Calculated properties

According to optB88-vdW//r2SCAN+rVV10, the reaction HfCpCl3 → C5H4Cl3Hf* + H* (by C-H scission; HfCpCl3 = trichloro(cyclopentadienyl)hafnium) at a full inhibitor layer of aniline (bound by aniline → C6H6N* + ½ H2; 2.7 per nm²) on W (110), bare (1.48 nm² supercell) (remark: not checked against measurements) has a ΔETS (vs. separated reactants) of 0.63 eV, a barrier height measured from the adsorbed state of 1.49 eV, a change in transition-state energy on inhibition, inhibited minus uninhibited, most favourable site on each surface of 2.83 eV and a reaction energy from the separated reactants to the adsorbed products of 0.04 eV.
At the rev-vdW-DF2//r2SCAN+rVV10 level, the reaction MoO2Br* + H2 → MoHO2* + HBr on TiN(111) whose next N layer is entirely O, with one O in three carrying H, and with the surface product of O-H* + MoO2Br2 → O-MoO2Br* + HBr (0.93 nm² supercell) (remark: not checked against measurements; a lower path may exist; a structure isn't fully relaxed) shows a ΔETS (vs. separated reactants) of 1.64 eV.